compound & space group & method & formation energy per atom [eV per atom] \\
\hline
triclinic TiTa$_2$O$_7$ & P$\bar{1}$ & r2SCAN+rVV10 & -3.18 \\